DFT results

formula, functional, gate bias [V], capacitance-equivalent oxide thickness [nm]
H|Si2|CH3 at +0.7% strain with 12×10¹² holes per cm², r²SCAN, -1.40, 1.73